## AgAu5 in #189
r2SCAN meta-GGA results
ωp: 8.10 eV
Fermi velocity vF (rms): 12.8 ×10⁵ m/s
ρ·λ: 9.76 ×10⁻¹⁶ Ω m²
minimum plasma frequency: 8.03 eV
maximum plasma frequency: 8.13 eV
product of bulk resistivity and mean free path (ρ0λ) along the optimal axis: 9.69 ×10⁻¹⁶ Ω m²

## SrRhGa in #62
r2SCAN meta-GGA results
ωp: 3.24 eV
Fermi velocity vF (rms): 4.54 ×10⁵ m/s
ρ·λ: 22.6 ×10⁻¹⁶ Ω m²
minimum plasma frequency: 2.03 eV
maximum plasma frequency: 3.80 eV
product of bulk resistivity and mean free path (ρ0λ) along the optimal axis: 16.7 ×10⁻¹⁶ Ω m²